Calculated properties

When an O atom (bonded to 2 In and 2 Zn at 1.90 to 2.23 Å) in amorphous InGaZnO4 generated with a cooling rate of 270 K/ps (defect-free quenched configuration #7) is calculated with DFT-r2SCAN (remark: such values missed their lab check; a learned potential made the glass), the quadrupole coupling C_Q of ¹⁷O is 2.59 MHz and the field-gradient asymmetry η is 0.55.